Simulation summary

hybrid DFT (HSE06) run on monoclinic Li₃Ba₂NbN₄ (space group C2/c, monoclinic) finished: energy of formation = -0.9 eV per atom
hybrid DFT (HSE06) run on Cu3PSe4 (space group Pmn21), Cd substituting for Cu (site 1 of 2), 1 in 12 finished: calculated gap between filled and empty levels = 0.000 eV
DFT (PBEsol) run on tetragonal VCr₂Mn(100) (space group I4/mmm, tetragonal), d_slab = 8.0 Å finished: mean distance to the nearest neighbour = 2.366 Å, distance between the film's outermost nuclei = 6.067 Å, shortest distance between two atoms = 2.306 Å
PET-MAD-S 1.6 (machine-learned potential) run on rhombohedral Ti₂V₃Ir (space group R-3m, rhombohedral) finished: elastic constant C44 = 72.82 GPa, Poisson's ratio (Hill average) = 0.336, longitudinal speed of sound in a polycrystal = 5.507 km/s, transverse speed of sound in a polycrystal = 2.740 km/s, elastic Debye temperature = 370.6 K
OFR2 run on tetragonal BaMg₂Ge₂ (space group I4/mmm, tetragonal) finished: density of states within about 0.2 eV of the Fermi level = 0.278 states/eV per atom
HISS run on Co₅Pt₆Cu, (010)-oriented film, ~11 Å thick ({110} of the parent tetragonal lattice) (remark: doubtful: the cells may be in different spin or electronic states, so their differences needn't come from the stated change) finished: net moment = 1.1 μB per atom
DFT (r2SCAN) run on tetragonal NiAu(100) (space group P4/nmm, tetragonal), d_slab = 11.3 Å finished: net moment = 0.4 μB per atom
HISS run on orthorhombic NdCoGe₂ (space group Cmcm, orthorhombic) finished: density of states within about 0.2 eV of the Fermi level = 0.256 states/eV per atom, spin polarisation near the Fermi level = 21.66 %, largest spin moment on one atom = 3.019 μB
PET-MAD-S 1.6 (machine-learned potential) run on hexagonal Ti₆VSb₂ (space group P-62m, hexagonal), neutral N in an interstitial position (Nᵢ), 27-atom supercell, referenced to the pure elements finished: defect formation energy = -2.8 eV
vdW-DF-C09 run on CsRbTc2F12 (space group R-3m) finished: calculated band gap = 0.0 eV
r2SCAN+rVV10 run on trigonal Hf₃SSe₃Te₂ (space group P3m1, trigonal), substitutional Sb impurity at the S site (Sb(S)), 1 out of 4 finished: density of states within about 0.4 eV of the Fermi level = 0.196 states/eV per atom
hybrid DFT (HSE06) run on Ga5AlAsSb5 (space group Pm) finished: calculated widest gap near the Fermi level = 0.550 eV, calculated gap between filled and empty levels = 0.550 eV
hybrid DFT (HSE06) run on cubic Ba₂CaMnO₆ (space group Fm-3m, cubic), substitutional Fe impurity at the Mn site (Fe(Mn)), 1 out of 4 finished: net spin moment of the cell = 5.01 μB, largest spin moment on one atom = 2.820 μB
optB88-vdW run on IrPt2Al3 (space group I4/mmm) finished: density of states within about 0.4 eV of the Fermi level = 0.233 states/eV per atom
DFT (PBEsol) run on orthorhombic BaGa₂Al₄ (space group Cmmm, orthorhombic) finished: bulk modulus = 54 GPa
DFT (PBEsol) run on monoclinic Tb₂Mo₃Si₄(010) (space group P2₁/c, monoclinic), d_slab = 10.2 Å finished: mean distance to the nearest neighbour = 2.555 Å, distance between the film's outermost nuclei = 9.376 Å, shortest distance between two atoms = 2.397 Å